Simulation summary

Within DSH, the zinc tin chloride ZnSnCl<sub>6</sub> in R-3 is found to have a calculated band gap of 4.2 eV.

Within hybrid DFT (HSE06), the barium vanadium nitride BaVN<sub>3</sub> in Cmcm (at 4 GPa) (remark: doubtful) is found to have a calculated E<sub>g</sub> (direct) of 0.432 eV.

Within SCAN+rVV10, the barium lithium germanide Ba<sub>2</sub>Li<sub>3</sub>Ge in R-3m (at the lattice parameters of Ba<sub>2</sub>Mg<sub>3</sub>Ge) is found to have a DOS within ~0.2 eV of E<sub>F</sub> of 1.068 states/eV per atom.

Within PET-MAD-S 1.6 (machine-learned potential), ScTi5 in P-62m is found to have an elastic stiffness c44 of 25.84 GPa, a Poisson's ratio (Hill) of 0.379, a speed of sound (longitudinal, polycrystalline) of 5.396 km/s, a transverse wave speed c<sub>T</sub> in a polycrystalline solid of 2.380 km/s and an elastic Debye temperature θ<sub>D</sub> of 302.1 K.